Calculated properties

Within r2SCAN on r2SCAN+rVV10 geometries, a C atom (in CO; bonded to O, and to Ti of the surface) of reacted CoCp(CO)2 (split into C5H5Co (on Si and Ti), CO (on Ti) and CO (on Si and Ti)) on clean C54-TiSi₂(001) slab (adsorbate coverage of 0.64 per nm²) (remark: the thin slab distorts; the surface is metastable, as it has a lower form; other products may be lower) is found to have a C Bader charge (ground state) of 0.77 e, a Bader charge of C with the core hole (hole charge included) of 0.11 e and a Bader electron gain ΔN of the adsorbate in response to core ionization (overestimates the transferred charge) of 1.08.